Task: estimate the optB88-vdW result for Au$_{4}$In$_{4}$Sn$_{3}$Sb (space group Pm, No. 6) (remark: doubtful: it includes the strain energy of another functional's geometry).
Answer: AuInSn–AuInSb mixing energy (Amm2 endmembers as reference) 0.891 meV/atom